Q: What does r²SCAN0 give for InGaB4As6 (Cm)?
A: The calculated band gap is 1.72 eV.